DFT results

crystal, symmetry, method, average imaginary part of the interband relative permittivity (800–2500 nm)
ZrIr2Si2, P4/nmm, r2SCAN, 24
Y4SnSeS2, P2/m, r2SCAN, 16